Calculated properties

| compound | space group | system | functional | remark | N(E) within ~0.4 eV of E_F [states/eV per atom] |
|---|---|---|---|---|---|
| Au2Ag8InSb | C2/m | at 5 GPa | HSE12 | doubtful | 0.191 |
| C6MoRuSi4 | P3m1 | - | HISS | - | 0.119 |